DFT results

* Sr2NpVO6 in #14: r2SCAN shifted to the HSE06 gap calculated onset above band gap 0.09 eV, onset of direct absorption at 10 per μm 2.12 eV, direct absorption at 589 nm 8.6 per μm, efficiency of an ideal solar cell 0.5 μm thick by direct absorption 21.4 %